First-principles data

formula & symmetry & case & theory & result \\
\hline
Sr2Au & Pnnm & - & r2SCAN & average volume per atom 42 Å^3/atom \\
hexagonal GaPt2Hf & P63/mmc & +1.5% biaxial strain in the (11-20) plane & PET-OMAD-S (machine-learned potential) & energy difference ΔE with respect to the unstrained lattice 5.811 meV atom⁻¹; mean biaxial stress (tension positive) 3.613 GPa \\